Task: estimate the RPBE-D3(0) on r2SCAN+rVV10 geometries result for one Ne atom on free-standing monolayer 1T-HfS2 with one S vacancy in the upper face (remark: r2SCAN+rVV10 missed its lab check on the few such cases measured; partly strain, at r2SCAN+rVV10's lattice constant).
Answer: energy relative to the free gas (at the transition state for passing through) 3.83 eV and barrier to pass through the sheet from its physisorption well on the upper side 3.90 eV

Task: estimate the PBEsol ΔSCF on r2SCAN+rVV10 geometries result for a C atom (bonded to 3 H and Hf, and to Ru of the surface) of intact adsorbed HfCp2Me2 on (2×2)-O_hcp/Ru(0001) at θ_O = 0.25 (coverage 0.99 per nm²) (remark: its lab check passed, but had no case like this; at best metastable, as a reacted form is lower).
Answer: core-level C 1s binding energy (from the Fermi level, calibrated to one measured line) 284.04 eV

Q: What does rev-vdW-DF2 give for the reaction (CH3)2NNH2* → CH3N(CH2)NH2* + H* on Mo(110)?
A: The C-H distance in the transition state (breaking bond) is 1.43 Å, the magnitude of the transition state's imaginary frequency (rigid slab) is 1089 cm-1, the net Bader charge on the adsorbate in the transition state is -0.31 e and the zero-point correction to the forward barrier is -0.16 eV.

Q: What does r2SCAN give for the nitrogen interstitial in triclinic hafnium zirconate (HfZrO4) (P-1, No. 2) (an ordered alloy)?
A: The Bader charge of the N atom (defect charge +3) is 0.49 e, the Bader charge of the N atom (defect charge +2) is 0.18 e, the Bader charge of the N atom (defect charge +1) is -0.17 e and the Bader charge of the N atom (defect charge -1) is -0.91 e.

Task: estimate the r2SCAN result for an O atom (bonded to 3 In and 1 Ga; 2.98 Å from the defect) at interstitial H (charge -1; as H on metal; nearest metals Zn at 1.6 Å, In at 2.1 Å, Zn at 2.8 Å, In at 3.0 Å and Ga at 3.3 Å) in amorphous InGaZnO4 (remark: not checked against measurements; a learned potential made the glass; usually not the lowest form at this charge; without the cell's charged background, about 0.2 eV higher per unit of positive charge; with the core hole its sign may differ).
Answer: initial-state O 1s binding-energy shift (relative to its element's mean in the defect-free film) -0.29 eV and initial-state O 1s binding-energy shift (relative to the same atom without the defect) 0.13 eV

Q: What does r2SCAN give for a boron-on-indium substitution in zinc-blende indium monoarsenide (F-43m, No. 216) (neutral) (remark: the host's gap nearly or wholly closes in this functional)?
A: The on-site force constant of B (in any direction) is 7.9 eV/Å².

Task: estimate the r2SCAN+rVV10 result for TiCl4 adsorbed on 4H-SiC(0001), with one H on each top Si atom (coverage 1.02 per nm², intact).
Answer: shortest nonbonded distance from adsorbate Cl to surface H 3.06 Å and largest change in Ti-Cl bond length on adsorption 0.001 Å

Task: estimate the PBEsol result for the band of the twist of CH2 bonded to C and S (mixed with the rock of CH3 bonded to C; the lower in wavenumber of 2 such; one mode per cell) at the reacting site after the step EtSH → SEt* + H* (EtSH dissociates at a bond to H) on bare Cu(111) surface (0.9 nm² cell) (remark: such values missed their lab check in r2SCAN+rVV10; the product may have lower forms).
Answer: harmonic wavenumber 960 cm-1

Task: estimate the ωB97M-V without VV10//ωB97X-D3(BJ) result for gaseous ReOF3 (name: trifluorooxorhenium) (remark: not checked against measurements).
Answer: mean static electronic polarizability 6.11 Å³

Q: What does harmonic transition-state theory on RPBE//rev-vdW-DF2 give for SiF3CH3* dissociation to SiF2CH3* + F* at the (110) surface of tungsten (remark: DFT didn't follow the whole path; the reactant is unbound in this method, so this means little)?
A: The log10 of the forward rate constant in s⁻¹ (200 °C) is 5.0, the log10 of the forward rate constant in s⁻¹ (300 °C) is 6.1 and the log10 of the forward rate constant in s⁻¹ (400 °C) is 6.9.

Q: What does PBEsol ΔSCF on r2SCAN+rVV10 geometries give for a surface O atom (bonded to H and Si, and to Ta of the adsorbate; donating an H bond to O; level with the adsorbate-free surface's top heavy atom) beside the adsorbed product of the step Ta-O-H* + Hf(NMe2)4 → Ta-O-Hf(NMe2)3* + HNMe2 (earlier: TaCl5 binds at O-H and loses Cl as HCl, then H2O replaces the grafted group's Cl with OH, releasing HCl (four times)) on (101) face of alpha-cristobalite SiO2 carrying 4.9 hydroxyls per square nanometre as single silanols (coverage 0.61 per nm²) (remark: its lab check passed, but had no case like this; the product may have lower forms)?
A: The core-level O 1s binding energy (from the vacuum level of the adsorbate-free surface, calibrated to one measured line) is 538.36 eV and the core-level O 1s binding-energy shift (relative to the substrate's own line) is 0.42 eV.

Q: What does PBEsol give for interstitial O segregated to the IrAl(110)/WC-structured TaN(0001) interface with Ta termination of the TaN (one solute atom per 1.14 nm², matched at 9:16 surface cells, rotated by 5.9°, TaN strained by -0.4% and -4.2%) (remark: not checked against measurements; an idealized interface, with no sites tried inside the TaN)?
A: The segregation energy from an interstitial site in bulk IrAl (negative if bound) (most stable site) is -3.36 eV.

Q: What does HSE06 on r2SCAN geometries give for a Zn atom (bonded to 4 O; 3.17 Å from the defect) at an O vacancy (charge +2; the missing O was bonded to 1 In and 3 Zn; nearest metals In at 2.1 Å, Zn at 2.3 Å, Zn at 2.7 Å, Zn at 3.1 Å and Zn at 3.2 Å) in amorphous In-Zn oxide (In:Zn = 1:3) (remark: such values missed their lab check; a learned potential made the glass)?
A: The quadrupole coupling C_Q of ⁶⁷Zn is -31.9 MHz.

Q: What does transition-state theory on r2SCAN+rVV10 (no better than guessing on published processes) give for the initial uptake of tricarbonyl(trimethylenemethane)ruthenium after the inhibitor CF3COOH (100 Pa; a full layer wherever it stays) on bare TiN(100) vs. amorphous SiO2 (4.1 OH nm⁻²) (precursor at 10 Pa) (remark: this method missed its lab check on sticking probabilities; first steps on ideal surfaces, not a film's selectivity; one patch of a glass that a learned potential made; the limits are for a further step that takes 1 s or no time; the reference surface relaxed to a lower form; the slab has a lower form; this approach missed its lab check on selectivity; uptake on TiN(100) may be too low)?
A: The lower limit of log10 of the uptake rate on TiN(100) over that on SiO2 (250 °C) is -51.2 and the upper limit of log10 of the uptake rate on TiN(100) over that on SiO2 (250 °C) is -49.7.

Q: What does G₀W₀@r2SCAN + r2SCAN relaxation energies give for interstitial Si in rutile MgF2 (P42/mnm) (remark: a lower state may be missing; a charge may not be stable; an unsure finite-size correction; the host's gap may be too narrow; not converged with the cell's size; not checked against measurements)?
A: The transition level above valence band (-2/-3) is 11.56 eV.

Q: What does r2SCAN give for a Zn atom (bonded to 4 O; 3.14 Å from the defect) at interstitial H (charge +1; as a hydroxyl; nearest metals Zn at 2.3 Å, Ga at 2.5 Å, Zn at 2.5 Å, In at 2.6 Å and Zn at 2.9 Å) in amorphous 1:1:4 indium-gallium-zinc oxide (remark: not checked against measurements; a learned potential made the glass; includes a lasting rearrangement of the glass; without the cell's charged background, about 0.2 eV higher per unit of positive charge; with the core hole its sign may differ)?
A: The initial-state Zn 1s binding-energy shift (relative to its element's mean in the defect-free film) is -0.27 eV and the initial-state Zn 1s binding-energy shift (relative to the same atom without the defect) is 0.25 eV.

Q: What does rev-vdW-DF2 give for the band of the bend of SiH bonded to three Si (4 modes per cell) at the reacting site after the step Si-H* + Si(nPr)Cl3 → Si-Si(nPr)Cl2* + HCl on Si(100)-(2×1):H with one H bonded to each Si of every dimer (1.2 nm² cell) (remark: not checked against measurements; the product may have lower forms)?
A: The infrared intensity (per cell, field normal to the surface) is 0.2 km/mol.

Task: estimate the r2SCAN+rVV10 on rescaled PBEsol geometries result for the {100}-microfaceted close-packed step (A step) on the (111) surface of cobalt disilicide (CoSi2) (fluorite structure, unreconstructed, terrace ending in a whole Si-Co-Si layer, one layer high, from the vicinal (335) surface with terraces 11.9 Å wide, second lowest-energy edge termination in PBEsol at midway chemical potentials, whose least coordinated atom is Si with 5 neighbours, stoichiometric) (remark: this method missed its lab check).
Answer: step formation energy per period 1201 meV and step formation energy per length 320.1 meV/Å

Q: What does B3LYP-D4/C-PCM with no outer waters give for the [Ge(C6H6O7)(OH)2(H2O)] species in an aqueous medium (trigonal bipyramidal, singlet, ligand bound by 1 alcohol O and 1 carboxyl O, protonated at carboxyl O ×2; ligand, in any protonation state: citrate)?
A: The bond length from Ge to the ligand's alcohol O is 1.801 Å, the bond length from Ge to the ligand's carboxyl O is 1.905 Å, the bond length from Ge to hydroxide is 1.775 Å and the bond length from Ge to water is 2.083 Å.

Task: estimate the r2SCAN+rVV10 result for HfCl4 adsorbed on a full inhibitor layer of butylamine (bound by BuNH2 → C4H11N*; 1.7 per nm²) on amorphous Si3N4 with 4.3 NH2 and 4.3 NH per nm² (1.16 nm² cell) (remark: not checked against measurements; one patch of a glass that a learned potential made; the slab has a lower form).
Answer: molecular adsorption energy (negative if bound) -2.37 eV

Task: estimate the LDA result for Ga-doped wurtzite Al0.67Sc0.33N with Ga on 16.7% of cation sites ((0001) film at -1% biaxial strain, one quasi-random Al24Sc16Ga8N48 cell, uniform polarization reversal through the layered hexagonal structure) (remark: the same calculation in r2SCAN+rVV10 missed its lab check; real films switch at far lower fields).
Answer: intrinsic coercive field from the path's steepest slope (forward) 25.3 MV/cm and intrinsic coercive field from the path's steepest slope (backward) 25.5 MV/cm

Task: estimate the B3LYP-D4/C-PCM result for the second transition state in the aqueous cleavage of the Si-O bond of Si(CH3)3-OSiH3 (a cluster model of a low-k organosilicate) by water (helped by H2SO4) (3 further explicit waters, etchant at 1 mol/L, its parts already together, associative path; at this point: Si-O breaks and H transfer).
Answer: Si-O distance (bond to the leaving group) 2.288 Å and magnitude of the imaginary frequency 66 cm-1

Q: What does CCSD(T)//ωB97X-D3(BJ) give for the dissociative (e,2e) reaction of gas-phase GeH(CF3) leading to neutral Ge(CF3) and the H⁺ ion (remark: not checked against measurements)?
A: The thermochemical threshold energy at 0 K is 16.54 eV.

Task: estimate the r2SCAN+rVV10 result for TaF5 adsorbed on amorphous Al2O3 with 7.2 OH per nm² (coverage 0.90 per nm², intact) (remark: not checked against measurements; one small patch, and a learned potential made the glass; counts from the monomer, though the vapour can be largely dimers; the surface is metastable, as it has a lower form; a bond of the surface opens).
Answer: adsorption energy (negative if bound) -2.53 eV

Task: estimate the rev-vdW-DF2 result for the band of the symmetric N-H stretch of weakly hydrogen-bonded NH2 bonded to Al (6 modes per cell) on AlN(0001) with 0.75 ML NH2 and 0.25 ML NH3 on the top-layer Al atoms (1.0 nm² cell) (remark: the slab has an unscreened polarization field).
Answer: harmonic wavenumber (intensity-weighted mean) 3374 cm-1

Q: What does HSE06 on r2SCAN geometries give for an O atom (bonded to 1 In and 3 Zn; 3.93 Å from the defect) at an O vacancy holding two H (charge 0; as two H on metals; the missing O was bonded to 3 In and 1 Zn; nearest metals Zn at 1.9 Å, In at 2.1 Å, In at 2.2 Å, In at 2.7 Å and Zn at 3.2 Å) in amorphous In-Zn oxide (In:Zn = 1:1) (remark: such values missed their lab check; a learned potential made the glass; the sign means little, as η is near 1)?
A: The quadrupole coupling C_Q of ¹⁷O is 2.72 MHz.

Q: What does rev-vdW-DF2//r2SCAN+rVV10 give for the reaction Sn* + 4 F* + 2 Al(CH3)3(g) → Sn vacancy + SnF2(CH3)2(g) + 2 AlF(CH3)2(g) at a top Sn atom (originally bonded to 5 O and 1 F) on rutile-structured SnO2(110) after surface fluorination to 9.3 F/nm² (1.29 nm² cell) (remark: r2SCAN+rVV10 missed its lab check on which materials etch; sensitive to the slab's thickness)?
A: The overall reaction energy per atom removed is 1.39 eV.

Task: estimate the r2SCAN result for monoclinic P21/c HfO2 co-doped with Sc (6.25%) and Ta (6.25%) on the cation sublattice (stress-free, one quasi-random Hf28Sc2Ta2O64 cell) (remark: not checked against measurements).
Answer: mean optical permittivity 4.61

Q: What does PBEsol + non-self-consistent spin-orbit coupling on rescaled r2SCAN geometries give for an isolated 1.12 nm thick (10-10) slab of hexagonal dipalladium silicide (Pd2Si) (P-62m, No. 189) (14 atomic layers, both faces Pd-terminated and cut 0.34 Å above the next Si layer, 300 K, current along [1-210]) (remark: not checked against measurements)?
A: The ballistic conductance per width is 4.67 G₀/nm, the ballistic conductance per cross-sectional area is 0.325 ×10¹⁵ S/m², the ratio to the bulk's ballistic conductance per area is 0.928 and the ratio to the bulk's conductivity (at the same constant relaxation time) is 0.625.

Q: What does PBE0-D3(BJ) on r2SCAN+rVV10 geometries give for the reaction Si-N + H2O → Si-OH + H-N of one molecule with one Si-N bond in amorphous SiBCN with 8% H (modelled as Si28B24N54C8H10) (at one 1.74 Å bond picked as typical, with the attacked Si bonded to 4 N, and the leaving N to 1 B and 2 Si at angles of 116° and 121° to the bond) (remark: the glass is a bond-switching model; this glass's gap and easiest reactions may be those of defects)?
A: The computed gap of the cell at Γ (before the molecule comes) is 4.30 eV and the computed gap of the cell at Γ (with the molecule beside it, before it reacts) is 4.24 eV.

Q: What does ωB97M(2)//PBE0-D3(BJ) give for the gas-phase reaction HfF(OMe)3 → Hf(OMe)3 + F (remark: not checked against measurements)?
A: The bond dissociation enthalpy at 298 K is 657.7 kJ/mol.

Task: estimate the ωB97M-V//ωB97X-D3(BJ) result for the HOCHCH2OH + H channel of gas-phase HOCH2CH2OH dissociation (parent molecule: ethylene glycol) (remark: not checked against measurements).
Answer: bond dissociation energy at 0 K 3.96 eV